First-principles data

[harmonic transition-state theory on rev-vdW-DF2] surface reaction CCCC_ads → CCC_ads + C_ads on Si-terminated MoSi₂(112) in the tetragonal phase (remark: this method missed its lab check on barriers): 200 °C forward rate constant, log10(k/s⁻¹) = -4.9, 300 °C forward rate constant, log10(k/s⁻¹) = -1.6, 400 °C forward rate constant, log10(k/s⁻¹) = 0.7
[harmonic transition-state theory on rev-vdW-DF2] scission of chemisorbed SiHI₂ into adsorbed SiHI and adsorbed I on CsCl-type RuSi(110) with Ru/Si termination (remark: this method missed its lab check on barriers): 200 °C forward rate constant, log10(k/s⁻¹) = 9.2, 300 °C forward rate constant, log10(k/s⁻¹) = 9.8, 400 °C forward rate constant, log10(k/s⁻¹) = 10.3, log10 of the reverse rate constant in s⁻¹ at 300 °C, per site at unit coverages = 10.1